Calculated properties

ScGe2TaO6 (Amm2) was studied in MS1, where its effective mass of electrons equals 0.59 m₀. MgCuP (P63mc) was studied in PBEsol, where its effective mass of electrons equals 0.34 m₀. Within LAK, MgZnGe2As4 (I-4, tetragonal) is found to have an effective mass of electrons of 0.08 m₀. Within HSE06, Ca3Cd2Cu2As4 (P-3m1, trigonal) is found to have an effective mass of electrons of 0.09 m₀. Within PBEsol+D3(BJ), In2Ga2S3Se (P3m1) is found to have an effective mass of electrons of 0.14 m₀. Within PBEsol, Al2PAs (I-42d, tetragonal) (remark: doubtful) is found to have an effective mass of electrons of 0.31 m₀. KRbTe (F-43m, cubic) was studied in WC, where its effective mass of electrons equals 0.29 m₀. MgIn2GeN4 (Pm, monoclinic) was studied in mBEEF, where its effective mass of electrons equals 0.12 m₀. NaLiBe2As2 (P-3m1, trigonal) was studied in PBEsol, where its effective mass of electrons equals 0.37 m₀. Within HSE06, BaSrBiI (R3m, rhombohedral) is found to have an effective mass of electrons of 0.40 m₀. Within PBEsol, Cs2TaNbO6 (Amm2, orthorhombic) is found to have an effective mass of electrons of 0.83 m₀. Within PBEsol, Cd2HgZnS4 (P3m1) is found to have an effective mass of electrons of 0.09 m₀. CsCu2BiCl6 (R-3, rhombohedral) was studied in PBEsol, where its effective mass of electrons equals 0.69 m₀. Within PBEsol+D3, Mg2Si2P3Sb (C2, monoclinic) is found to have an effective mass of electrons of 0.30 m₀. MgHg2Pb2S5 (Imm2) was studied in r2SCAN, where its effective mass of electrons equals 0.39 m₀. Ba2CaSrNb2O9 (P-3m1, trigonal) was studied in AM05, where its effective mass of electrons equals 0.92 m₀. Within AK13, AgAu2TeSe3I (Cm, monoclinic) (remark: doubtful) is found to have an effective mass of electrons of 0.45 m₀. Within EV93, Cs2Ag2HfSeS3 (P1, triclinic) is found to have an effective mass of electrons of 0.42 m₀. AlScIn2N4 (P2/m, monoclinic) was studied in r2SCAN, where its effective mass of electrons equals 0.18 m₀. Ca6SnO8 (Fm-3m) was studied in PBEsol, where its effective mass of electrons equals 0.41 m₀. Mg2PbSnSe4 (Pmm2, orthorhombic) was studied in PBEsol, where its effective mass of electrons equals 0.18 m₀. Within PBEsol, Ca4ZnCdAs4 (Cm, monoclinic) (remark: doubtful) is found to have an effective mass of electrons of 0.13 m₀. Within rev-vdW-DF2, IrTeCl (P3m1, trigonal) is found to have an effective mass of electrons of 0.86 m₀. Within r²SCAN+D3(BJ), MgCd3At8 (I-42m, tetragonal) is found to have an effective mass of electrons of 0.18 m₀.